Simulation summary

When the reaction cyclo[C(CCH)CHCHCHCHCH]* → cyclo[C(CCH)CCHCHCHCH]* + H* on Mo(110) precovered with 10.7 O per nm² (surface cell area 1.12 nm²) is calculated with harmonic transition-state theory on RPBE//rev-vdW-DF2 (remark: the layer has a lower arrangement that the search missed; the layer rearranges into a higher form than its reference, and a lower one may exist; any barrier to entering the layer is left out), the log10 of the reactive sticking coefficient at 300 °C, neglecting site blocking by the layer is -0.6.

We ran harmonic transition-state theory on optB88-vdW//rev-vdW-DF2 on the reaction Ru(C6H6)(chd)* → Ru(cyclo[CH2CHCHCHCHCH])(C6H6)* + H* on Ru(0001) precovered with 7.5 O per nm² (1.59 nm² cell, chd: 1,3-cyclohexadiene) (remark: the same calculation in rev-vdW-DF2 missed its lab check on clean surfaces' barriers; any barrier to entering the layer is left out; may be too fast, as any rise to the separated fragments isn't counted) and found that its log10 of the reactive sticking coefficient at 300 °C, neglecting site blocking by the layer is -1.8.

We ran harmonic transition-state theory on optB88-vdW//rev-vdW-DF2 on the reaction HCl* → Cl* + H* on Rh(111) precovered with 7.0 Cl per nm² (1.01 nm² cell) (remark: the same calculation in rev-vdW-DF2 missed its lab check on clean surfaces' barriers; any barrier to entering the layer is left out) and found that its log10 of the reactive sticking coefficient at 300 °C, neglecting site blocking by the layer is -3.2.